Calculated properties

a mean-field microkinetic model on optB88-vdW//rev-vdW-DF2 (worse than guessing on published processes) gives thermal ALD of W on W(110) from WH2Cp2, then O2, then NH3 (doses: 10 Pa for 2 s then 100 Pa for 10 s then 100 Pa for 10 s, with 5 s purges) (remark: this model missed its lab check; the precursor already loosens a ligand as it lands; the model has no sink for the precursor's carbon, so any that stays limits growth; saturation is unsure, as dense layers rebuild the surface; self-limited growth) a net W deposition per ALD cycle at 400 °C of 1.8 atoms/nm².